crystal, system, method, remark, result
Pt(111) bearing 3.7 terrace F per nm², "etch step *PtF3 + *F → PtF4(g) (the Pt is an adatom, and takes F from the terrace), 1.07 nm² cell", transition-state theory on rev-vdW-DF2//r2SCAN+rVV10, not checked against measurements; its electronic state is in doubt; the products lie above the transition state, "base-10 logarithm of the rate constant over the barrier, in s⁻¹, at 25 °C 2.7; base-10 logarithm of the rate constant over the barrier, in s⁻¹, at 250 °C 7.1; base-10 logarithm of the rate constant over the barrier, in s⁻¹, at 600 °C 9.5"
the gas-phase reaction Al(N(CH3)2)(C2H5)2 → Al(N(CH3)2)(C2H5) + C2H5, -, a collision-limit estimate on CCSD(T)//PBE0-D3(BJ) with Lindemann falloff, not checked against measurements, "log₁₀ k_ub (s⁻¹), upper bound at T = 300 °C and p(N2) = 100 Pa -9.7"